First-principles data

Crystal	System	Method	Remark	Thermodynamic energy threshold E$_{thr}$ at 0 K [eV]
gas-phase dissociative electron attachment e⁻ + benzotriazole → C6H4N3 (SMILES c1ccc2c(c1)[N]N=N2) + H⁻	-	ωB97M-V//ωB97X-D3(BJ)	not checked against measurements	3.70
gas-phase dissociative electron attachment e⁻ + Si(nPr)Cl → Si(nPr) + Cl⁻	-	B2GP-PLYP-D3(BJ)//ωB97X-D3(BJ)	not checked against measurements	0.96
gas-phase dissociative ionization e⁻ + ZrCl4(NMe3) → ZrCl4 + NMe3⁺ + 2 e⁻	-	B2GP-PLYP-D3(BJ)//ωB97X-D3(BJ)	not checked against measurements	8.84
the gas-phase dissociative ionization e⁻ + TiMeF2 → TiF2⁺ + CH3 + 2 e⁻	-	r2SCAN-D4//ωB97X-D3(BJ)	not checked against measurements	10.56
gas-phase dissociative ionization e⁻ + ZrCl2(OEt) → ZrCl2⁺ + OEt + 2 e⁻	-	B2GP-PLYP-D3(BJ)//ωB97X-D3(BJ)	not checked against measurements; a structure keeps a stray imaginary mode	12.61
the gas-phase dissociative electron attachment e⁻ + GaH2(NEtMe) → GaH(NEtMe)⁻ + H	-	r2SCAN-D4//ωB97X-D3(BJ)	not checked against measurements	2.10
gas-phase dissociative electron attachment e⁻ + IrCp(SMe2) → Ir(SMe2)⁻ + Cp	-	PBE0-D3(BJ)//ωB97X-D3(BJ)	not checked against measurements; a ground state's spin is unsure	3.05
gas-phase dissociative electron attachment e⁻ + CuCl(NCMe) → CuCl⁻ + MeCN	NCMe: acetonitrile	r2SCAN-D4//ωB97X-D3(BJ)	not checked against measurements	0.53
the gas-phase ion-pair formation e⁻ + AsH2(SiH3) → AsH(SiH3)⁺ (rearranged) + H⁻ + e⁻	-	ωB97M-V//ωB97X-D3(BJ)	not checked against measurements	10.35
gas-phase dissociative electron attachment e⁻ + FeCpCl → FeCp⁻ + Cl	-	PBE0-D3(BJ)//ωB97X-D3(BJ)	not checked against measurements	4.09
electron capture by gaseous Zr(SH)$_2$ with loss of SH and rearrangement of the resulting Zr(SH)⁻ ion	-	PBE0-D3(BJ)//ωB97X-D3(BJ)	not checked against measurements; a ground state's spin is unsure	1.53
CHClBr + I⁻ channel of DEA to gaseous CHClBrI	-	B2GP-PLYP-D3(BJ)//ωB97X-D3(BJ)	not checked against measurements	-1.03
gas-phase dissociative ionization e⁻ + AlMe2(OiPr) → AlMe(OiPr) + CH3⁺ + 2 e⁻	-	B2GP-PLYP-D3(BJ)//ωB97X-D3(BJ)	not checked against measurements	13.23
the gas-phase ion-pair formation e⁻ + Al(CF3)Cl → Al(CF3)⁺ + Cl⁻ + e⁻	-	B2GP-PLYP-D3(BJ)//ωB97X-D3(BJ)	not checked against measurements	8.52
the gas-phase dissociative electron attachment e⁻ + OsO3F → OsO3⁻ + F	-	ωB97M-V//ωB97X-D3(BJ)	not checked against measurements	0.07
gas-phase electron-impact dissociative ionization W(OH) + e⁻ → OH⁺ + W + 2e⁻	-	r2SCAN-D4//ωB97X-D3(BJ)	not checked against measurements; includes a large, rough spin-orbit shift; a ground state's spin is unsure	17.02